LuGaNb2O8 (space group No. 8) was studied in HSE06 (remark: doubtful: it includes the strain energy of another functional's geometry), where its energy of mixing from GaNbO4 and LuNbO4 in the C2/m structure equals 42.81 meV/atom.